Simulation summary

r²SCAN gives a (001)-oriented monoclinic In3La3Ni2 surface (space group C2/m) (outermost layer a half layer of In, subsurface La) an out-of-plane displacement of outer indium atoms (positive away from the slab centre) of -0.28 Å.
r²SCAN gives a (001)-oriented tetragonal CFeSc2Zn surface (space group P4/mmm) (outermost layer a half layer of FeZn, subsurface Sc2C) an out-of-plane displacement of outer iron atoms (positive away from the slab centre) of -0.03 Å and an out-of-plane displacement of outer zinc atoms (positive away from the slab centre) of 0.00 Å.
r²SCAN predicts that a (10-11)-oriented rhombohedral LaO6RhSr3 surface (space group R-3c) (outermost layer a half layer of Rh, subsurface O) has an out-of-plane displacement of outer rhodium atoms (positive away from the slab centre) of -0.22 Å.
r²SCAN predicts that the (100) surface of Nb4WMo3 (space group P4/mmm) (ending in half a plane of Nb over WMo3) has an out-of-plane displacement of outer niobium atoms (positive away from the slab centre) of -0.22 Å.
r²SCAN predicts that a (010)-oriented orthorhombic B4CaO7 surface (space group Pmn21) (outermost layer 2 O, subsurface CaB2) has an out-of-plane displacement of outer oxygen atoms (positive away from the slab centre) of -0.06 Å.
r²SCAN gives the (010) surface of Cu2GeO3 (space group Cc) (ending in O over Cu) an out-of-plane displacement of outer oxygen atoms (positive away from the slab centre) of -0.30 Å.
r²SCAN gives a (103)-oriented tetragonal AgPt3Zn2 surface (space group P4/mmm) (outermost layer Pt, subsurface PtAgZn2) an out-of-plane displacement of outer platinum atoms (positive away from the slab centre) of -0.11 Å.
r²SCAN predicts that the (110) surface of La9Ru4In5 (space group I4/mmm) (ending in In over 2 Ru) has an out-of-plane displacement of outer indium atoms (positive away from the slab centre) of 0.19 Å.
r²SCAN+rVV10 predicts that the (10-2) surface of Ge3SbSe6 (space group P21/m) (ending in Se over SbSe2) has an out-of-plane displacement of outer selenium atoms (positive away from the slab centre) of 0.03 Å.
r²SCAN predicts that a (001)-oriented tetragonal B2CPt2Y surface (space group I4/mmm) (outermost layer a half layer of Pt, subsurface B) has an out-of-plane displacement of outer platinum atoms (positive away from the slab centre) of -0.24 Å.
r²SCAN predicts that a (001)-oriented tetragonal LaMgNiSn2 surface (space group P4/nmm) (outermost layer a half layer of Mg, subsurface Sn) has an out-of-plane displacement of outer magnesium atoms (positive away from the slab centre) of -0.23 Å.
r²SCAN predicts that a (110)-oriented cubic IrMgPdSn surface (space group F-43m) (outermost layer IrMgPdSn, subsurface IrMgPdSn) has an out-of-plane displacement of outer magnesium atoms (positive away from the slab centre) of 0.11 Å, an out-of-plane displacement of outer iridium atoms (positive away from the slab centre) of -0.22 Å, an out-of-plane displacement of outer palladium atoms (positive away from the slab centre) of -0.17 Å and an out-of-plane displacement of outer tin atoms (positive away from the slab centre) of 0.12 Å.
r²SCAN predicts that the (100) surface of Fe2CoGe (space group F-43m) (ending in half a plane of FeGe over FeCo) has an out-of-plane displacement of outer iron atoms (positive away from the slab centre) of -0.12 Å and an out-of-plane displacement of outer germanium atoms (positive away from the slab centre) of -0.06 Å.
r²SCAN gives the (10-10) surface of gamma-MnS (space group P63mc) (ending in MnS over MnS) an out-of-plane displacement of outer sulfur atoms (positive away from the slab centre) of 0.13 Å and an out-of-plane displacement of outer manganese atoms (positive away from the slab centre) of -0.56 Å.
r²SCAN predicts that a (110)-oriented monoclinic Mn3RuSc2 surface (space group C2/m) (outermost layer a half layer of Mn, subsurface Sc) has an out-of-plane displacement of outer manganese atoms (positive away from the slab centre) of 0.03 Å.
r²SCAN+U+rVV10 gives the (101) surface of Cs3CoBr5 (space group I4/mcm) (ending in half a plane of Br over Br and Cs) an out-of-plane displacement of outer bromine atoms (positive away from the slab centre) of -0.17 Å.